First-principles data

When Ag3F5 [C2/m] is calculated with TASK, the calculated bandgap energy is 0.00 eV.
When Ba4Ir2O9 [No. 150] is calculated with r2SCAN, the compression modulus is 87 GPa.
We ran AFQMC on the volume (with the RPA's size correction) on CaCuSF [No. 129] and found that its bulk modulus from auxiliary-field quantum Monte Carlo is 82.2 GPa, its equilibrium volume V_0 from auxiliary-field QMC is 15.11 A^3/atom and its relative AFQMC correction to the equilibrium volume is 2.2 %.
We ran r2SCAN on Cd3SiO5 [No. 215] and found that its magnetic moment is 0.00 Bohr magnetons per atom.